Relaxed structures from a DFT study of interstitial H in amorphous In-Si oxide (In:Si = 5:1)

They can include metastable forms and reference structures, such as a clean host or a free molecule. Learned potentials proposed many of the starting structures, and made any amorphous part.

A periodic cell (HIn50O95Si10, charge +1), relaxed in r2SCAN:
156
Lattice="12.8257 0 0 0 12.8257 0 0 0 12.8257" pbc="T T T"
O 5.095 0.617 0.012
Si 4.227 1.934 0.176
In 9.973 5.601 0.159
O 8.037 6.398 0.188
O 12.524 3.605 0.325
O 4.567 7.802 0.295
In 3.283 9.706 0.308
In 6.561 4.908 0.434
In 12.552 7.987 0.542
In 10.316 12.334 0.529
O 10.795 1.462 0.786
O 2.771 1.651 0.845
In 6.939 11.117 0.755
O 4.96 3.151 1.07
O 0.463 6.096 1.248
O 10.529 7.602 1.153
O 2.404 11.414 1.186
O 2.956 4.939 1.43
In 8.252 8.049 1.58
O 0.526 0.616 1.881
O 10.394 4.591 2.081
O 0.099 9.227 2.143
In 11.831 2.476 2.214
Si 4.117 4.095 2.152
O 7.649 4.356 2.167
In 0.227 11.365 2.197
O 8.322 10.091 2.256
O 5.669 11.219 2.303
O 3.327 9.206 2.381
O 10.982 11.648 2.37
O 5.211 5.258 2.603
In 4.551 7.482 2.615
O 6.435 8.131 2.599
In 2.031 1.661 2.892
Si 9.031 4.923 2.881
O 0.74 3.364 2.968
In 1.368 5.313 2.998
O 8.937 6.565 3.013
In 3.71 11.274 2.991
In 10.894 7.398 3.312
O 3.638 3.159 3.383
O 2.729 6.869 3.455
In 1.551 8.743 3.539
In 6.602 9.913 3.749
In 9.634 10.941 3.718
O 12.818 6.857 3.842
O 1.572 10.97 3.825
O 10.727 2.011 3.859
O 3.474 0.325 3.965
In 6.609 4.693 4.112
O 8.71 4.402 4.391
O 10.332 9.077 4.363
O 4.709 10.277 4.66
O 7.767 11.376 4.66
O 1.192 1.356 4.835
O 4.953 7.294 4.991
In 4.4 1.845 5.096
O 1.646 5.073 5.236
O 7.449 8.371 5.257
Si 11.046 2.362 5.368
O 5.76 3.373 5.407
O 10.544 6.446 5.423
In 1.646 12.301 5.436
O 12.055 3.667 5.533
In 2.974 6.76 5.578
O 1.874 8.562 5.585
O 10.181 11.805 5.621
In 12.513 5.825 5.696
In 1.225 3.103 5.91
O 6.847 5.829 5.946
Si 6.316 7.403 5.883
O 11.721 1.063 6.147
In 9.484 8.366 6.116
O 9.743 2.829 6.231
In 4.739 11.382 6.316
O 12.772 11.382 6.33
O 5.353 0.544 6.393
In 9.317 4.989 6.357
Si 11.437 12.325 6.479
O 3.11 2.587 6.59
In 8.212 11.78 6.595
In 0.575 9.197 7.01
O 2.78 11.47 6.954
In 5.973 4.151 7.309
O 0.388 6.846 7.375
O 6.07 7.908 7.431
O 11.379 8.898 7.375
O 8.761 9.876 7.422
O 3.414 6.125 7.468
O 9.189 6.834 7.648
O 6.307 11.205 7.66
O 8.018 4.151 7.825
O 8.135 0.556 7.933
O 0.627 3.836 7.945
O 10.944 12.235 8.04
In 9.178 2.334 8.147
O 11.043 4.882 8.217
In 6.038 0.575 8.402
In 3.09 1.927 8.52
O 11.269 2.248 8.629
In 11.246 7.013 8.551
O 1.273 0.637 8.687
O 5.306 2.656 8.683
In 1.749 5.565 8.668
In 7.001 9.547 8.704
Si 12.023 3.693 8.767
In 4.551 7.242 8.819
O 1.577 9.62 8.823
In 10.458 10.273 8.77
O 5.792 5.473 9.024
In 2.278 11.633 9.043
In 7.837 6.162 9.084
O 4.017 0.137 9.182
In 12.172 0.439 9.537
O 2.825 3.822 9.528
O 5.069 9.03 9.764
O 0.136 6.678 9.882
O 10.468 8.432 9.907
O 8.643 10.762 9.93
O 2.896 6.848 10.112
O 7.506 7.989 10.146
O 12.144 11.135 10.092
O 8.614 2.292 10.157
O 6.499 12.757 10.31
O 12.413 3.699 10.361
In 5.053 3.907 10.429
O 8.857 5.075 10.435
In 1.398 8.364 10.444
H 12.532 6.31 10.704
In 8.515 12.821 10.67
O 10.575 0.514 10.977
In 1.639 3.095 11.127
Si 8.472 3.636 11.066
In 9.082 9.118 11.241
O 2.619 11.608 11.191
In 4.689 12.24 11.184
O 0.54 1.361 11.396
O 3.793 2.547 11.538
O 6.934 3.612 11.624
In 5.887 8.518 11.64
O 12.618 9.116 11.625
Si 11.982 10.605 11.617
In 11.299 2.366 11.833
O 1.524 5.034 11.909
O 4.981 5.387 11.921
O 11.825 5.995 12.071
O 10.46 10.456 12.183
O 9.591 3.605 12.265
O 5.146 10.48 12.303
In 3.18 6.311 12.38
O 1.965 8.114 12.488
In 1.545 0.051 12.734
O 7.593 9.207 12.663
O 12.62 11.599 12.74
O 8.324 12.368 12.739
Si 0.163 5.103 12.821

A periodic cell (HIn50O95Si10, charge +1), relaxed in HSE06:
156
Lattice="12.8257 0 0 0 12.8257 0 0 0 12.8257" pbc="T T T"
Si 4.226 1.961 0.177
In 9.982 5.576 0.179
O 8.053 6.367 0.209
O 12.489 3.631 0.335
O 4.583 7.8 0.282
In 3.311 9.695 0.325
In 6.57 4.888 0.409
In 12.527 7.995 0.571
In 10.322 12.324 0.559
O 10.82 1.444 0.785
In 6.968 11.086 0.766
O 2.792 1.63 0.857
O 4.951 3.177 1.078
O 0.474 6.116 1.227
O 10.534 7.583 1.197
O 2.431 11.409 1.172
O 2.962 4.967 1.444
In 8.236 8.029 1.583
O 0.55 0.611 1.897
O 10.34 4.601 2.08
O 0.154 9.241 2.135
In 11.878 2.427 2.211
Si 4.111 4.113 2.168
O 7.602 4.348 2.172
In 0.246 11.368 2.189
O 8.335 10.065 2.251
O 5.695 11.232 2.296
O 3.366 9.222 2.391
O 10.997 11.627 2.384
In 4.55 7.479 2.636
O 6.419 8.157 2.591
O 5.188 5.27 2.656
In 2.055 1.667 2.898
O 0.762 3.363 2.941
Si 8.981 4.921 2.878
In 1.352 5.324 2.988
O 8.892 6.559 3.024
In 3.74 11.303 2.976
In 10.855 7.342 3.341
O 3.642 3.163 3.387
O 2.705 6.896 3.452
In 1.588 8.784 3.535
In 6.599 9.918 3.747
In 9.651 10.897 3.72
O 10.757 2.029 3.85
O 12.774 6.798 3.831
O 1.595 10.994 3.812
O 3.498 0.343 3.939
In 6.581 4.654 4.125
O 8.672 4.403 4.391
O 10.307 9.033 4.374
O 4.724 10.328 4.655
O 7.796 11.343 4.654
O 1.239 1.363 4.852
O 4.914 7.338 5.003
In 4.395 1.832 5.109
O 1.648 5.078 5.229
O 7.427 8.354 5.269
Si 11.071 2.359 5.361
O 5.763 3.337 5.425
O 10.536 6.42 5.441
In 1.639 12.296 5.433
O 12.087 3.653 5.538
In 2.946 6.775 5.572
O 1.821 8.558 5.578
O 10.186 11.776 5.623
In 12.511 5.814 5.696
In 1.249 3.115 5.915
O 6.773 5.816 5.937
Si 6.282 7.398 5.885
O 11.721 1.042 6.124
In 9.457 8.354 6.128
O 9.773 2.837 6.223
In 9.319 4.973 6.35
In 4.732 11.387 6.329
O 12.776 11.374 6.313
O 5.336 0.536 6.407
Si 11.441 12.309 6.47
O 3.114 2.58 6.603
In 8.214 11.765 6.582
In 0.562 9.181 7.032
O 2.781 11.496 6.958
In 5.997 4.125 7.313
O 0.359 6.84 7.374
O 6.052 7.897 7.434
O 11.371 8.898 7.385
O 8.754 9.871 7.429
O 3.363 6.175 7.47
O 9.176 6.825 7.646
O 6.309 11.19 7.649
O 8.029 4.137 7.794
O 8.119 0.574 7.856
O 0.621 3.859 7.945
O 10.968 12.223 8.034
In 9.185 2.321 8.126
O 11.043 4.892 8.238
In 6.051 0.573 8.397
In 3.103 1.922 8.523
O 11.272 2.254 8.616
In 11.233 7.017 8.553
O 1.275 0.637 8.724
O 5.316 2.657 8.692
In 1.734 5.574 8.671
In 6.986 9.53 8.682
Si 12.021 3.699 8.768
In 4.539 7.226 8.819
O 1.562 9.635 8.836
In 10.457 10.274 8.769
O 5.789 5.466 9.008
In 2.289 11.648 9.049
In 7.821 6.177 9.075
O 4.034 0.148 9.178
In 12.167 0.439 9.537
O 2.816 3.808 9.516
O 5.072 9 9.76
O 0.127 6.702 9.885
O 10.462 8.443 9.905
O 8.668 10.786 9.929
O 8.594 2.285 10.126
O 2.882 6.842 10.107
O 7.51 8.009 10.129
O 12.129 11.137 10.111
O 6.518 12.746 10.295
O 12.415 3.686 10.358
In 5.05 3.904 10.426
O 8.813 5.064 10.406
In 1.395 8.37 10.451
H 12.527 6.336 10.703
In 8.521 12.821 10.702
O 10.575 0.543 10.957
Si 8.464 3.625 11.038
In 1.635 3.104 11.113
In 9.08 9.147 11.225
O 2.645 11.661 11.177
In 4.709 12.263 11.19
O 0.552 1.379 11.425
O 3.777 2.586 11.554
O 6.932 3.596 11.614
In 5.885 8.54 11.633
Si 11.983 10.606 11.632
O 12.625 9.119 11.658
In 11.308 2.365 11.841
O 1.523 5.027 11.918
O 4.981 5.376 11.918
O 11.812 6.001 12.074
O 9.596 3.602 12.221
O 10.465 10.458 12.203
O 5.156 10.491 12.299
In 3.187 6.317 12.37
O 2.005 8.137 12.462
In 1.565 0.049 12.729
O 7.602 9.187 12.653
O 12.63 11.604 12.746
O 5.117 0.668 12.805
Si 0.156 5.114 12.813
O 8.341 12.349 12.757

A periodic cell (HIn50O95Si10, charge +1), relaxed in r2SCAN:
156
Lattice="12.8257 0 0 0 12.8257 0 0 0 12.8257" pbc="T T T"
O 5.027 0.632 0.056
Si 4.187 1.974 0.17
In 9.955 5.566 0.192
O 8.023 6.358 0.22
O 12.483 3.641 0.29
O 4.524 7.834 0.298
In 3.206 9.729 0.274
In 6.559 4.863 0.446
In 10.326 12.36 0.51
In 12.499 7.982 0.551
In 7.018 11.017 0.704
O 10.807 1.48 0.77
O 2.683 1.744 0.759
O 4.917 3.169 1.098
O 0.432 6.095 1.217
O 10.475 7.639 1.216
O 2.359 11.446 1.195
O 2.969 5.02 1.403
In 8.237 8.018 1.594
O 0.524 0.647 1.932
O 10.37 4.591 2.127
O 0.117 9.281 2.123
In 11.845 2.513 2.18
Si 4.106 4.171 2.155
O 7.637 4.276 2.189
In 0.207 11.404 2.204
O 8.281 10.095 2.262
O 5.74 11.498 2.302
O 3.345 9.3 2.384
O 10.958 11.655 2.364
O 6.359 8.294 2.501
O 5.239 5.307 2.591
In 4.518 7.511 2.587
H 5.918 12.399 2.61
In 2.09 1.697 2.847
Si 8.991 4.894 2.916
In 1.362 5.324 2.95
O 0.754 3.348 2.981
O 8.851 6.535 3.034
In 3.61 11.347 3.006
In 10.835 7.368 3.335
O 3.577 3.323 3.414
O 2.7 6.921 3.421
O 3.806 0.538 3.497
In 1.533 8.773 3.523
In 9.627 10.937 3.713
O 10.794 1.987 3.846
O 12.791 6.873 3.797
In 6.628 9.859 3.844
O 1.565 11.095 3.871
In 6.574 4.569 4.119
O 8.685 4.372 4.429
O 10.261 9.062 4.378
O 4.738 10.414 4.595
O 7.741 11.402 4.637
O 1.781 1.376 5.016
O 4.894 7.428 4.986
In 4.228 1.846 5.105
O 1.655 5.109 5.177
O 7.429 8.31 5.255
Si 11.128 2.323 5.353
O 5.806 3.192 5.387
O 10.519 6.398 5.373
O 12.147 3.613 5.524
In 12.498 5.808 5.629
In 2.933 6.803 5.571
O 1.871 8.629 5.556
O 10.132 11.877 5.592
In 1.495 12.266 5.606
O 6.662 5.776 5.917
Si 6.255 7.378 5.883
In 1.331 3.183 5.975
O 11.881 0.995 6.058
O 9.83 2.761 6.23
In 9.5 8.313 6.163
In 9.365 4.931 6.382
In 4.655 11.323 6.372
O 12.669 11.292 6.356
O 5.032 0.529 6.502
Si 11.396 12.313 6.479
In 8.193 11.765 6.59
O 3.259 2.901 6.715
O 2.707 11.34 6.999
In 0.574 9.068 7.068
In 5.903 4.06 7.275
O 0.36 6.841 7.257
O 6.07 7.896 7.438
O 11.354 8.857 7.401
O 8.748 9.871 7.408
O 3.326 6.248 7.495
O 9.194 6.779 7.642
O 6.288 11.19 7.626
O 7.982 4.092 7.752
O 8.054 0.57 7.869
O 0.63 3.826 7.965
O 10.882 12.265 8.029
In 9.151 2.307 8.131
O 11.027 4.842 8.189
In 5.986 0.542 8.417
In 3.115 1.929 8.526
O 1.273 0.58 8.62
O 11.266 2.215 8.59
O 5.325 2.614 8.735
In 1.724 5.599 8.729
In 11.33 6.947 8.67
In 7.003 9.552 8.721
Si 12.016 3.666 8.755
In 4.548 7.265 8.835
In 10.462 10.255 8.763
O 1.55 9.584 8.87
O 5.755 5.446 8.971
In 7.792 6.135 9.033
In 2.26 11.58 9.103
O 3.974 0.114 9.257
In 12.173 0.442 9.526
O 2.821 3.831 9.542
O 0.251 6.656 9.808
O 5.092 9.083 9.769
O 10.471 8.425 9.907
O 8.635 10.74 9.926
O 8.588 2.251 10.146
O 7.489 7.955 10.139
O 12.121 11.144 10.084
O 2.998 6.874 10.206
O 6.492 12.684 10.311
O 12.374 3.656 10.355
In 5.041 3.942 10.425
O 8.783 5.021 10.38
In 1.329 8.277 10.472
In 8.508 12.806 10.677
O 10.566 0.511 10.973
In 1.634 3.11 11.141
Si 8.428 3.602 11.053
In 9.086 9.074 11.225
In 4.692 12.229 11.236
O 2.635 11.525 11.258
O 0.555 1.345 11.351
O 3.814 2.575 11.521
O 6.901 3.558 11.636
In 5.859 8.488 11.642
Si 11.953 10.621 11.617
O 12.596 9.146 11.661
In 11.273 2.384 11.806
O 1.498 5.044 11.893
O 5.012 5.417 11.935
O 11.727 6.047 12.091
O 10.423 10.475 12.169
O 9.546 3.591 12.252
In 3.169 6.32 12.365
O 5.182 10.483 12.401
O 1.921 8.115 12.529
O 7.605 9.142 12.649
In 1.521 0.068 12.728
Si 0.1 5.152 12.744
O 12.575 11.645 12.733
O 8.316 12.389 12.756

A periodic cell (HIn50O95Si10, charge +1), relaxed in HSE06:
156
Lattice="12.8257 0 0 0 12.8257 0 0 0 12.8257" pbc="T T T"
O 5.071 0.68 0.012
Si 4.194 1.989 0.17
In 9.951 5.533 0.2
O 8.031 6.329 0.237
O 12.445 3.671 0.304
O 4.551 7.822 0.291
In 3.244 9.711 0.295
In 6.56 4.844 0.425
In 10.335 12.349 0.528
In 12.461 7.987 0.567
In 7.035 10.997 0.716
O 10.829 1.462 0.773
O 2.723 1.694 0.79
O 4.915 3.187 1.1
O 0.449 6.125 1.196
O 2.394 11.431 1.177
O 10.468 7.633 1.253
O 2.968 5.028 1.417
In 8.225 8.001 1.592
O 0.546 0.627 1.936
O 10.316 4.604 2.123
O 0.156 9.277 2.112
In 11.877 2.47 2.183
Si 4.097 4.172 2.167
O 7.588 4.285 2.196
In 0.221 11.393 2.188
O 8.28 10.075 2.264
O 5.752 11.518 2.286
O 3.374 9.295 2.392
O 10.968 11.63 2.369
O 6.353 8.293 2.506
O 5.207 5.309 2.639
In 4.52 7.499 2.601
H 5.946 12.411 2.594
In 2.096 1.692 2.86
O 0.766 3.352 2.943
Si 8.944 4.901 2.912
In 1.346 5.333 2.94
O 8.815 6.539 3.046
In 3.631 11.344 2.997
O 3.586 3.292 3.409
O 2.685 6.933 3.423
In 10.802 7.332 3.357
In 1.558 8.79 3.517
O 3.77 0.509 3.571
In 9.639 10.906 3.716
O 10.797 2.009 3.839
O 12.752 6.82 3.785
In 6.637 9.845 3.85
O 1.582 11.079 3.846
In 6.546 4.579 4.135
O 8.645 4.385 4.428
O 10.239 9.032 4.387
O 4.763 10.434 4.589
O 7.764 11.371 4.634
O 1.685 1.369 4.985
O 4.873 7.423 4.999
In 4.253 1.839 5.119
O 1.652 5.1 5.173
Si 11.121 2.335 5.348
O 7.409 8.309 5.273
O 5.774 3.226 5.411
O 10.511 6.387 5.392
O 12.151 3.614 5.519
In 12.493 5.797 5.624
In 2.912 6.801 5.568
O 1.832 8.614 5.551
O 10.138 11.847 5.598
In 1.509 12.256 5.562
O 6.642 5.782 5.928
Si 6.234 7.379 5.893
In 1.319 3.173 5.967
O 11.836 1.004 6.061
O 9.834 2.794 6.225
In 9.489 8.313 6.179
O 12.684 11.315 6.331
In 9.353 4.939 6.378
In 4.681 11.352 6.355
O 5.127 0.531 6.468
Si 11.399 12.311 6.471
In 8.195 11.757 6.582
O 3.212 2.807 6.704
O 2.74 11.412 6.982
In 0.567 9.044 7.082
O 0.334 6.837 7.246
In 5.95 4.063 7.294
O 6.043 7.9 7.441
O 11.355 8.864 7.41
O 8.746 9.871 7.416
O 3.29 6.276 7.497
O 9.18 6.78 7.644
O 6.295 11.179 7.62
O 8.003 4.089 7.749
O 8.055 0.583 7.818
O 0.618 3.845 7.96
O 10.907 12.251 8.026
In 9.162 2.299 8.117
O 11.027 4.861 8.219
In 6.006 0.556 8.406
In 3.108 1.927 8.543
O 11.263 2.227 8.596
O 1.27 0.588 8.685
O 5.323 2.63 8.73
In 1.71 5.606 8.726
In 11.331 6.957 8.677
In 6.992 9.542 8.704
Si 12.012 3.676 8.761
In 4.54 7.248 8.835
In 10.463 10.258 8.763
O 1.553 9.606 8.864
O 5.767 5.45 8.975
In 7.798 6.153 9.049
In 2.277 11.602 9.088
O 3.998 0.133 9.229
In 12.163 0.438 9.533
O 2.807 3.82 9.533
O 0.261 6.692 9.791
O 5.1 9.051 9.771
O 10.465 8.435 9.905
O 8.652 10.76 9.925
O 8.57 2.243 10.121
O 7.5 7.977 10.129
O 12.107 11.141 10.1
O 2.995 6.861 10.198
O 6.506 12.689 10.293
O 12.378 3.651 10.357
In 5.033 3.937 10.424
O 8.756 5.012 10.378
In 1.344 8.293 10.469
In 8.511 12.806 10.699
O 10.564 0.531 10.965
Si 8.421 3.586 11.035
In 1.621 3.123 11.129
In 9.085 9.105 11.211
O 2.662 11.595 11.227
In 4.711 12.252 11.23
O 0.557 1.369 11.395
O 3.785 2.606 11.54
O 6.898 3.546 11.625
In 5.864 8.511 11.639
Si 11.96 10.614 11.628
O 12.607 9.141 11.682
In 11.286 2.381 11.818
O 1.491 5.04 11.903
O 5.001 5.393 11.938
O 11.708 6.056 12.107
O 9.547 3.572 12.223
O 10.435 10.47 12.188
In 3.174 6.325 12.354
O 5.196 10.495 12.394
O 1.973 8.143 12.49
O 7.615 9.13 12.644
In 1.545 0.062 12.722
Si 0.092 5.165 12.744
O 12.592 11.638 12.736
O 8.333 12.362 12.765

A periodic cell (HIn50O95Si10, charge +1), relaxed in r2SCAN:
156
Lattice="12.8257 0 0 0 12.8257 0 0 0 12.8257" pbc="T T T"
O 5.068 0.585 0.07
In 9.948 5.661 0.123
Si 4.216 1.921 0.184
O 7.998 6.398 0.203
O 12.411 3.701 0.259
O 4.546 7.8 0.282
In 3.235 9.688 0.252
In 6.531 4.901 0.454
In 12.486 7.997 0.487
In 10.3 12.371 0.522
O 10.751 1.509 0.762
O 2.742 1.662 0.827
In 6.895 11.147 0.79
O 4.951 3.135 1.082
O 2.443 11.415 1.134
O 0.422 6.128 1.196
O 10.474 7.643 1.171
O 2.897 4.869 1.456
In 8.22 8.043 1.579
O 0.515 0.548 1.793
O 10.32 4.628 2.104
O 0.058 9.213 2.121
In 11.527 2.758 2.163
Si 4.07 4.038 2.172
O 7.602 4.421 2.215
In 0.182 11.348 2.161
O 8.311 10.068 2.292
O 3.322 9.207 2.362
O 5.672 11.166 2.403
O 10.943 11.643 2.353
In 4.504 7.452 2.562
In 1.785 1.832 2.739
O 5.12 5.21 2.678
O 6.41 8.044 2.655
O 0.522 3.456 2.89
Si 8.976 4.999 2.932
In 1.335 5.357 2.949
In 3.67 11.268 2.911
O 8.941 6.627 3.058
O 3.571 3.004 3.331
In 10.906 7.477 3.312
O 2.724 6.881 3.49
In 1.529 8.742 3.513
O 1.577 10.991 3.733
In 9.629 10.964 3.743
O 12.819 6.901 3.849
In 6.691 9.836 3.769
O 10.68 2.001 3.852
In 6.56 4.654 4.149
O 8.677 4.442 4.432
O 10.341 9.111 4.424
O 3.768 12.715 4.446
O 7.748 11.371 4.693
O 1.526 1.367 4.759
O 4.772 10.112 4.776
In 4.28 1.836 5.135
O 1.647 4.971 5.105
H 4.503 9.21 5.08
O 4.843 7.544 5.182
O 7.454 8.356 5.305
Si 11.042 2.344 5.354
O 5.616 3.403 5.415
O 10.56 6.423 5.428
In 1.698 12.233 5.404
O 12.058 3.639 5.51
O 2.029 8.769 5.525
O 10.175 11.899 5.594
In 12.52 5.781 5.678
In 2.812 6.758 5.673
In 1.222 3.065 5.92
O 6.7 5.839 5.925
Si 6.284 7.431 5.944
O 11.836 1.067 6.071
O 9.748 2.793 6.235
In 9.533 8.325 6.171
O 12.784 11.366 6.238
In 4.755 11.629 6.204
O 5.493 0.717 6.446
In 9.345 4.974 6.402
Si 11.484 12.335 6.431
In 8.234 11.8 6.624
O 3.09 2.608 6.675
O 0.902 6.826 7.004
In 0.647 9.071 7.008
O 2.842 11.5 6.971
In 5.84 4.206 7.318
O 8.821 9.886 7.422
O 3.583 5.988 7.451
O 6.201 7.858 7.537
O 11.458 8.741 7.459
O 6.31 11.229 7.587
O 9.202 6.814 7.694
O 7.952 4.151 7.775
O 0.637 3.82 7.92
O 8.189 0.522 8.047
O 11.003 12.223 7.992
O 11.074 4.886 8.148
In 9.141 2.358 8.152
In 6.057 0.613 8.449
In 3.084 1.919 8.585
O 11.261 2.248 8.588
In 1.8 5.567 8.645
O 1.28 0.617 8.704
O 5.293 2.682 8.724
Si 12.035 3.685 8.734
In 6.997 9.606 8.704
In 11.169 6.945 8.814
In 4.565 7.259 8.821
O 1.588 9.612 8.814
In 10.505 10.252 8.755
In 2.305 11.604 9.025
O 5.785 5.483 9.098
In 7.773 6.214 9.078
O 4.032 0.135 9.202
In 12.171 0.443 9.516
O 2.814 3.824 9.562
O 0.247 6.697 9.589
O 5.06 9.084 9.747
O 8.638 10.789 9.905
O 10.41 8.474 9.975
O 2.963 6.853 10.128
O 12.106 11.144 10.079
O 8.633 2.338 10.171
O 7.486 8.036 10.179
O 12.385 3.694 10.333
O 8.861 5.117 10.394
In 1.319 8.278 10.384
O 6.491 12.773 10.35
In 5.037 3.913 10.456
In 8.516 0.007 10.648
O 10.57 0.522 10.966
In 1.609 3.116 11.137
Si 8.47 3.691 11.059
O 2.613 11.605 11.182
In 4.672 12.247 11.198
In 9.024 9.199 11.272
O 0.519 1.38 11.394
O 3.801 2.505 11.534
O 6.937 3.653 11.624
In 5.861 8.554 11.628
O 12.594 9.127 11.593
Si 11.958 10.609 11.602
In 11.27 2.388 11.789
O 1.488 5.059 11.881
O 4.93 5.341 11.99
O 11.752 6.112 12.029
O 10.443 10.486 12.195
O 9.573 3.663 12.269
In 3.147 6.325 12.326
O 5.13 10.497 12.335
O 1.934 8.114 12.448
In 1.532 0.038 12.697
Si 0.086 5.187 12.721
O 7.546 9.232 12.705
O 12.615 11.591 12.72
O 8.3 12.358 12.74

A periodic cell (HIn50O95Si10, charge +1), relaxed in HSE06:
156
Lattice="12.8257 0 0 0 12.8257 0 0 0 12.8257" pbc="T T T"
O 5.085 0.641 0.035
In 9.951 5.625 0.133
Si 4.212 1.955 0.188
O 8.012 6.357 0.226
O 12.363 3.75 0.266
O 4.567 7.793 0.274
In 3.267 9.688 0.262
In 6.535 4.871 0.427
In 12.445 8.008 0.515
In 10.314 12.377 0.553
O 10.784 1.508 0.768
O 2.761 1.656 0.849
In 6.927 11.111 0.807
O 4.947 3.162 1.096
O 2.498 11.422 1.114
O 0.445 6.164 1.169
O 10.471 7.616 1.218
O 2.896 4.875 1.483
In 8.204 8.014 1.583
O 0.555 0.524 1.794
O 10.262 4.607 2.099
O 0.112 9.233 2.1
In 11.511 2.788 2.164
Si 4.062 4.043 2.2
O 7.549 4.405 2.22
In 0.192 11.351 2.16
O 8.316 10.033 2.296
O 3.355 9.222 2.364
O 5.694 11.169 2.402
O 10.95 11.627 2.366
In 4.497 7.448 2.549
In 1.775 1.846 2.738
O 5.086 5.214 2.743
O 6.394 8.051 2.652
O 0.519 3.47 2.855
Si 8.922 4.978 2.929
In 1.329 5.376 2.932
In 3.693 11.288 2.896
O 8.901 6.602 3.06
O 3.576 2.986 3.341
In 10.859 7.42 3.348
O 2.71 6.913 3.485
In 1.556 8.776 3.5
In 9.643 10.924 3.746
O 1.598 11.005 3.716
O 10.687 2.023 3.85
O 12.78 6.859 3.822
In 6.692 9.827 3.77
In 6.529 4.635 4.167
O 8.638 4.437 4.434
O 10.312 9.069 4.434
O 3.767 12.71 4.445
O 1.507 1.371 4.75
O 7.775 11.338 4.684
O 4.796 10.114 4.792
In 4.294 1.814 5.139
O 1.655 4.982 5.09
H 4.549 9.203 5.086
O 4.819 7.574 5.224
Si 11.06 2.347 5.349
O 7.439 8.334 5.319
O 5.636 3.361 5.434
O 10.553 6.402 5.438
In 1.7 12.24 5.387
O 12.088 3.628 5.502
O 1.972 8.765 5.519
O 10.18 11.863 5.601
In 12.519 5.77 5.654
In 2.786 6.782 5.665
In 1.248 3.08 5.909
O 6.644 5.824 5.927
Si 6.264 7.422 5.961
O 11.815 1.056 6.061
O 9.781 2.816 6.235
In 9.509 8.321 6.188
O 12.792 11.377 6.214
In 4.739 11.614 6.22
In 9.354 4.965 6.4
Si 11.485 12.323 6.422
O 5.481 0.688 6.454
In 8.229 11.782 6.609
O 3.081 2.562 6.666
O 0.85 6.826 6.989
In 0.632 9.057 7.026
O 2.831 11.529 6.973
In 5.911 4.154 7.324
O 8.812 9.884 7.434
O 3.512 6.059 7.46
O 11.447 8.753 7.466
O 6.21 7.838 7.555
O 6.31 11.209 7.581
O 9.198 6.808 7.695
O 7.982 4.13 7.756
O 0.633 3.843 7.91
O 8.174 0.535 7.97
O 11.027 12.212 7.989
In 9.16 2.335 8.136
O 11.08 4.903 8.172
In 6.069 0.6 8.443
In 3.093 1.914 8.58
O 11.269 2.258 8.59
In 1.777 5.587 8.638
O 1.281 0.621 8.75
O 5.304 2.674 8.728
Si 12.04 3.697 8.734
In 6.989 9.597 8.697
In 11.174 6.963 8.809
In 4.56 7.241 8.82
O 1.573 9.633 8.82
In 10.5 10.259 8.759
In 2.312 11.621 9.03
O 5.789 5.468 9.069
In 7.763 6.239 9.076
O 4.047 0.148 9.2
In 12.166 0.441 9.517
O 2.808 3.813 9.54
O 0.25 6.737 9.579
O 5.069 9.049 9.748
O 8.657 10.811 9.912
O 10.408 8.485 9.973
O 8.604 2.322 10.139
O 2.957 6.848 10.122
O 12.086 11.145 10.099
O 7.496 8.057 10.174
O 12.397 3.694 10.329
O 6.509 12.755 10.336
In 5.032 3.912 10.443
O 8.81 5.104 10.373
In 1.322 8.299 10.389
In 8.518 0.007 10.691
O 10.568 0.551 10.954
Si 8.456 3.673 11.029
In 1.612 3.13 11.116
O 2.637 11.655 11.169
In 4.688 12.271 11.206
In 9.031 9.224 11.262
O 0.532 1.408 11.428
O 3.78 2.557 11.554
O 6.93 3.628 11.613
In 5.868 8.573 11.625
O 12.599 9.131 11.626
Si 11.958 10.612 11.619
In 11.295 2.388 11.797
O 1.489 5.057 11.889
O 4.934 5.337 11.977
O 11.734 6.132 12.041
O 9.578 3.65 12.221
O 10.447 10.491 12.218
In 3.158 6.343 12.286
O 5.153 10.508 12.329
O 1.988 8.149 12.407
In 1.55 0.043 12.702
Si 0.084 5.213 12.712
O 7.563 9.209 12.7
O 12.623 11.599 12.724
O 8.318 12.345 12.769
